DFT results

tetragonal AgAl₈Ti₂W (P4mm, no. 99), substitutional cadmium impurity at the aluminum site (next to 8 Al and 4 W), 1 of 16 replaced by r2SCAN (remark: doubtful: a missing or small moment may come from starting with too little spin, or none) => maximum site-projected spin moment 0.000 Bohr magnetons
BaAgCuSb2 (P4/nmm) by r2SCAN => computed energy band gap 0.0 eV